Computed values

| crystal | space group | theory | bulk modulus B_0 [GPa] |
|---|---|---|---|
| Ru2CuAg | Pmmm | PET-OMAD-S (machine-learned potential) | 196 |
| B4AsBi3 | I-42m | PET-OMAD-S (machine-learned potential) | 87 |
| Sr3Ti2GeO9 | P-3m1 | PBEsol | 186 |
| Li2Al2TeSe3 | C2 | PET-OMAD-S (machine-learned potential) | 35 |
| BaMg2Sb2 | I4/mmm | r2SCAN | 37 |
| Zr2As | P-62m | PET-MAD-S 1.6 (machine-learned potential) | 120 |
| ScPt2Ga | P4/mmm | HSE12 | 170 |
| In5As4Sb | I-4 | PET-OMat-S (machine-learned potential) | 46 |
| Co3Al2Si | P4/mmm | PBEsol | 204 |
| In6As2PSb3 | C2/m | r2SCAN | 63 |
| BaIn2O4 | P2_1/m | MACE-MPA-0 (machine-learned potential) | 90 |
| YPtZnAl2 | I4mm | HSE06 | 100 |